DFT results

the reaction Ir(EtCp)* → Ir* + (EtCp)* on Ir(100) was studied in optB88-vdW//rev-vdW-DF2 (remark: this method puts whole depositions too far uphill), where its reaction energy (each species adsorbed separately) equals 0.02 eV. A defect pair of a Nb dopant on a Hf site and a S dopant on an O site in monoclinic HfO<sub>2</sub> (charge 0, spin 1/2, on the O site with 3 Hf at a mean 2.08 Å, about C1 symmetry, nucleus: S with 1 Nb at 2.31 Å and 2 Hf at 2.38 to 2.53 Å, part of the defect, 2.31 Å from the atom with the most spin) was studied in DD-PBE0 on HSE06 geometries (remark: the sign means little, as η is near 1), where its quadrupole coupling eQVzz/h of ³³S equals -7.33 MHz. A defect pair of Ge on a lattice site and Zn on a lattice site in diamond cubic Si (space group Fd-3m) (μ<sub>tot</sub>(q = 0) = 2 μB, μ<sub>tot</sub>(q = -1) = 1 μB) was studied in HSE06 (remark: the spin is unsure), where its mass-weighted displacement ΔQ between the charge states (0/-1) equals 1.34 amu^½ Å and its largest displacement of an atom between the charge states (0/-1) equals 0.08 Å. An Ir interstitial defect in 4H-SiC (4H polytype, charge 0, spin 1/2, about C1 symmetry, nucleus: C with 3 Si at 1.77 to 2.08 Å and 1 Ir at 1.93 Å, with the most spin) was studied in HSE06, where its principal ¹³C hyperfine value (smallest in size) equals 12.4 MHz, its principal ¹³C hyperfine value (middle in size) equals 14.0 MHz, its principal ¹³C hyperfine value (largest in size) equals 115 MHz and its core-polarization part of the isotropic ¹³C hyperfine coupling equals -38.9 MHz. Within r²SCAN+rVV10 on rescaled rev-vdW-DF2 geometries, Hf substituted for one Si atom 0.6 Å below the Si-terminated hexagonal MoSi<sub>2</sub>(10-11) surface (remark: the same calculation in rev-vdW-DF2 missed its lab check on pure metals) is found to have a substitution energy (Hf taken from solid Hf, Si returned to solid Si) of -0.29 eV and a segregation energy (from the like site 4.5 Å deep, negative if this site is favored) of -1.72 eV. HCHO adsorbed on Mo(110) already carrying 8.9 Cl adatoms per square nanometre (1.12 nm² surface supercell) was studied in rev-vdW-DF2 (remark: the layer rearranges into a higher form than its reference, and a lower one may exist), where its net Bader charge on the adsorbate equals -0.81 e, its work function change on adsorption equals -0.13 eV and its highest harmonic wavenumber of the adsorbate equals 3085 cm-1. the product complex of the gas-phase protolysis InF3 + PH3 → In(PH2)F2 + HF (singlet) was studied in ωB97X-D3(BJ), where its entropy at 298 K and 1 bar relative to the separated reactants equals -122.4 J/(mol K), its F-H distance (additional bond between the two reactants) equals 1.46 Å, its F-H Mayer bond order (additional bond between the two reactants) equals 0.20 and its total Hirshfeld charge on the first reactant's atoms equals -0.16 e. An H atom (of a hydroxyl; nearest O at 0.972 and 2.32 Å; its O has Ga at 2.05 Å (which has 5 O), Zn at 2.15 Å (4 O), In at 2.33 Å (5 O)) at interstitial H (charge +1; as a hydroxyl; nearest metals Ga at 2.4 Å, Zn at 2.6 Å, In at 2.7 Å, Ga at 3.2 Å and Zn at 3.3 Å) in InGaZnO<sub>4</sub> in a low-density amorphous state at 4.75 g/cm³ was studied in r2SCAN (remark: such values missed their lab check, which had only other elements; a learned potential made the glass; includes a lasting rearrangement of the glass), where its quadrupole coupling C_Q of ²H equals 0.282 MHz and its field-gradient asymmetry η equals 0.03. The removal of one surface atom as AlBr3(g) on initially pristine α-Al<sub>2</sub>O<sub>3</sub>(1-102) after substitution of 2 Br for each of 1.6 O atoms per nm² (surface unit cell of 1.22 nm²) was studied in r²SCAN+rVV10 (remark: not checked against measurements; a rebuilt layer, which a real surface needn't reach; an upper bound), where its removal energy (at the easiest site found, with any ligands taken from the surface) equals 4.51 eV. Within r2SCAN, substitutional S replacing the dangling-bond N of the Ga3 back-bonded site near a SiO<sub>2</sub>–polar GaN interface (depth 1.1 Å in the GaN, N-polar (000-1) face against SiO<sub>2</sub>, interface 2) (remark: one site in one model; the defect moves or rebonds away from this site; the same calculation in HSE06 missed its lab check) is found to have a transition level above valence band of GaN (+2/0) of 0.39 eV. A defect pair of a N interstitial defect and a vacancy on the Al sublattice in Al<sub>3</sub>Nb (space group I4/mmm) (empty 2b Al site, TiAl3-type (D0_22) structure) was studied in PBEsol + defect scattering theory (remark: not checked against measurements; only the initial slope, as a whole at.% may add far less; may not be converged with the cell's size), where its residual resistivity in the dilute limit (averaged over directions) equals 45.1 μΩ cm per at.%. Within r²SCAN+rVV10, the etch step *Ru + *Cl → RuCl(g) (the Ru is an adatom, and takes Cl from the terrace) on RuAl(110) with 1.0 Cl per nm² on its terrace (1.00 nm² cell) (remark: r2SCAN+rVV10's magnetism here may be an artefact; the open-shell product is less sure) is found to have a zero-point correction to the reaction energy (to the separated products) of -0.04 eV. a regular Si-Si bond with added H and Cl near the interface of SiO2 on Si0.75Ge0.25(001) strained to Si (1.6 Å into the Si0.75Ge0.25 from interface 1) was studied in HSE06 (remark: one site in one model; not checked against measurements), where its binding energy (positive if bound) relative to a free H atom and a free Cl atom (charge 0 before and after) equals 3.67 eV, its binding energy (positive if bound) relative to a free H atom and a free Cl atom (Fermi level at the VBM of Si0.75Ge0.25) equals 3.67 eV, its binding energy (positive if bound) relative to a free H atom and a free Cl atom (Fermi level at mid-gap of Si0.75Ge0.25) equals 3.67 eV and its binding energy (positive if bound) relative to a free H atom and a free Cl atom (Fermi level at the CBM of Si0.75Ge0.25) equals 3.67 eV. Within r²SCAN + T-matrix and Boltzmann transport, a Ni dopant on a Ga site in beta-Ga<sub>2</sub>O<sub>3</sub> (space group C2/m) (octahedrally coordinated Ga site, q = +1, defect density 1e20 cm⁻³, without phonon-carrier scattering) (remark: this method missed its lab check on dopants that give free carriers; the defect's scattering is probably a little low; the change in the bonds probably reaches beyond the atoms calculated; the longest shear waves are probably too slow) is found to have a mean phonon-defect scattering rate (1 THz) of 0.13 ns⁻¹. Within HSE06 on r²SCAN geometries, an O atom (bonded to 3 In and 1 Ga at 1.84 to 2.32 Å) in amorphous oxide of In and Ga in the atomic ratio 1:1 (sample 7, generated by quenching, no defect introduced) (remark: such values missed their lab check; a learned potential made the glass) is found to have a quadrupole coupling C_Q of ¹⁷O of -2.09 MHz. An O atom (neighbours In at 2.13 Å (which has 6 O), In at 2.15 Å (6 O), In at 2.21 Å (6 O), In at 2.46 Å (6 O)) in amorphous In<sub>2</sub>O<sub>3</sub> (undefected host, quenched structure no. 7, broadening width 1 eV, energies corrected to reproduce the experimental peak in ZnO) was studied in r²SCAN with a full core hole (remark: not checked against measurements; a learned potential made the glass), where its peak cross-section of the O K-edge absorption (1st of 3 peaks) equals 1.15 Mb, its peak cross-section of the O K-edge absorption (2nd of 3 peaks) equals 0.88 Mb and its peak cross-section of the O K-edge absorption (3rd of 3 peaks) equals 0.32 Mb. Within harmonic transition-state theory on r²SCAN+rVV10//rev-vdW-DF2, the reaction Ru(MeCp)2* + O* → Ru(cyclo[C(CH2)CHCHCHCH])(MeCp)* + OH* on Ru(0001) (remark: the same calculation in rev-vdW-DF2 missed its lab check on barriers; an adsorbate's ring lies on the surface, and has nearly left its metal) is found to have a log10 of the backward rate constant in s⁻¹ (300 °C, per site at unit coverages) of -11.2. the solution-phase reaction H<sub>2</sub>O + Zr(OH)(OSiH<sub>3</sub>)<sub>3</sub> → SiH<sub>3</sub>(OH) + Zr(OH)<sub>2</sub>(OSiH<sub>3</sub>)<sub>2</sub> (solvent: water) (un-ionized molecules at 1 M in pure water, without explicit solvation) was studied in ωB97M-V/C-PCM//B3LYP-D4 (remark: checked against only a few measurements), where its Gibbs energy of reaction at 25 °C equals 19.3 kJ/mol. The etch step (*N)2(*NH)Si(OH) + H2O(g) → (*N)2Si(OH)2···*NH2 (H2O adding across the Si-N back bond (to *NH)) on non-crystalline Si<sub>3</sub>N<sub>4</sub> with surface concentrations [NH<sub>2</sub>] = 4.3 nm⁻² and [NH] = 4.3 nm⁻² (reactive Si (initial bond lengths to O, N, N, N of 1.64, 1.71, 1.79, 1.86 Å), 1.16 nm² supercell) was studied in rev-vdW-DF2//r²SCAN+rVV10 (remark: not checked against measurements; its edge-sharing tetrahedra may be unusually reactive; one patch of a glass that a learned potential made; one site of one small amorphous model; other bonds change too; the surface is metastable, as it has a lower form), where its reaction energy (from the separated reactants to the product) equals -0.99 eV. Within RPBE on r²SCAN geometries, vacancy-mediated migration of Y in NiSi<sub>2</sub> (space group Fm-3m) (substitutional on the Ni site, paired with V_Ni) (remark: the same calculation in r2SCAN missed its lab check) is found to have an activation energy of diffusion at a fixed vacancy concentration of 0.55 eV. F trapped at a vacancy of Nb in NbN (space group P-6m2) (F next to 2 Nb and 4 N) was studied in r2SCAN, where its vibrational energy ħω of F in the fixed host (lowest of three modes) equals 43 meV, its vibrational energy ħω of F in the fixed host (middle of three modes) equals 55 meV and its vibrational energy ħω of F in the fixed host (highest of three modes) equals 75 meV. N-decorated O vacancy near the interface of amorphous HfO<sub>2</sub> on amorphous InGaZn<sub>4</sub>O<sub>7</sub> (6.7 Å into the a-InGaZn<sub>4</sub>O<sub>7</sub> from interface 1) was studied in HSE06 (remark: one site in one model; a lower structure may be missing; the defect moves or rebonds away from this site; includes a wider rearrangement of the stack; not checked against measurements), where its binding energy (positive if bound) relative to a free N atom (charge +2 before and after) equals 1.44 eV. Within r²SCAN+rVV10, the reaction Si-O + HBr → Si-Br + H-O of one molecule with one Si-O bond in a-HfSiO<sub>4</sub> (at one 1.63 Å bond picked as typical, with the attacked Si bonded to 4 O, and the leaving O to 1 Si and 1 Hf at an angle of 137° to the bond, before the molecule comes) (remark: a learned potential made the glass) is found to have a Bader charge of the attacked Si of 3.24 e and a Bader charge of the leaving O of -1.51 e. Within DD-RSH-CAM, Sr on Ta's site in ferroelectric LiTaO3 (space group R3c) (remark: a further charge may be stable) is found to have a highest stable charge of 3 e and a lowest stable charge of -3 e.